RPBE run on B substituting for Si at the (112)[1-10] symmetric tilt grain boundary in C11b MoSi2, one solute atom per 0.82 nm² (remark: not checked against measurements; the solute relaxes over 1 Å off that site) finished: minimum segregation energy over all sites, relative to a substitutional site in bulk MoSi2 (negative if bound) = -1.26 eV